Calculated properties

Task: estimate the r2SCAN+rVV10 result for BaAg₂Se₂ (I4/mmm).
Answer: principal component of the electric field gradient at the selenium site 8.72 ×10²¹ V/m² and asymmetry parameter of the electric field gradient at Se 0.00

Task: estimate the r2SCAN result for TaRhIrGa (I4̄m2).
Answer: unscreened Drude ħω_p 2.72 eV, lowest bare plasma energy over all polarisations 1.80 eV, lowest bulk plasmon energy 20.64 eV, opaque-surface solar absorptance α_sol 47 %, luminous transmittance T_lum for a 10 nm thin film 18 % and bandwidth of hyperbolic dispersion 0.00 eV

Q: What does r2SCAN+rVV10 give for ScSbTe (Pnma)?
A: The linear pressure coefficient of Eg is -22.3 meV/GPa, the computed derivative of the band gap with respect to ln V is 1.53 eV, the computed dE_g^dir/d ln V is 0.81 eV and the B is 68.5 GPa.

Q: What does r2SCAN+rVV10 give for UBi (Pm-3m)?
A: The absorptive part of the interband relative permittivity at 3 eV is 15 and the absorptive part of the interband relative permittivity at 5 eV is 14.